Simulation summary

## HgAu₂SiS₂Se₂ (space group C2)
DFT-HSE06 results
theoretical smallest direct gap: 2.366 eV

## Cs2LiTlCl6 (space group Fm-3m)
DFT-HSE06 results
theoretical smallest direct gap: 2.873 eV

## GaZn₂PN₄ (space group I4̄)
DFT-HSE06 results
theoretical smallest direct gap: 4.409 eV

## Zn₂GeTe₄ (space group I4̄2m)
SCAN0 results
theoretical smallest direct gap: 2.526 eV

## BaMgTe₂ (barium magnesium telluride) (space group R3m)
DFT-PBEsol results
theoretical smallest direct gap: 1.600 eV

## AuBO2 (space group Cc)
DFT-PBEsol results
theoretical smallest direct gap: 1.261 eV

## Cd₃BeSeTe₃ (space group P3m1)
DFT-HSE06 results
theoretical smallest direct gap: 1.434 eV

## ZnMgY₂Cs₂Se₆ (space group Amm2)
DFT (LDA) results
theoretical smallest direct gap: 2.338 eV

## In4AlSb3P2 (space group Cm)
DFT-HSE06 results
theoretical smallest direct gap: 0.731 eV

## MgCd₂Zn₂O₅ (magnesium cadmium zinc oxide) (space group R3m), biaxially strained by +1% in the (101̄0) plane
DFT-HSE06 results
theoretical smallest direct gap: 1.744 eV
energy relative to the unstrained structure: 1.468 meV atom⁻¹
mean in-plane stress σ_∥ (positive = tensile): 1.754 GPa

## BaPdO₃ (barium palladium oxide) (space group C2/m)
DFT-HSE06 results
theoretical smallest direct gap: 3.434 eV

## Pb₂SnZnSe₄ (lead tin zinc selenide) (space group Pm)
DFT-HSE06 results
theoretical smallest direct gap: 2.052 eV